DFT results

Crystal; Space group; System; Functional; Remark; Result
Ag3CuSe2; R32; -; SevenNet-l3i5 (machine-learned potential); -; formation energy -0.07 eV per atom
trigonal PtCo2La6; P-31m, no. 162; using the La6Co2Ni cell parameters; SevenNet-0 (machine-learned potential); doubtful: it relaxed to a cell whose proportions differ from the given one's by over 8%; "elastic constant C11 33.56 GPa; elastic constant C12 38.56 GPa; elastic constant C13 32.79 GPa; elastic constant C33 49.40 GPa; elastic constant C44 4.88 GPa"
Ru2Co3Si10; R-3m; -; MACE-MPA-0 (machine-learned potential); -; lowest optical phonon at the zone centre (negative if imaginary) 56.29 cm⁻¹
RhSn; C2/m; -; BEEF-vdW; -; "density of states within about 0.2 eV of the Fermi level 0.309 states/eV per atom; mean Fermi velocity 4.096 10⁵ m/s; energy relative to the P213 structure 51.29 meV/atom"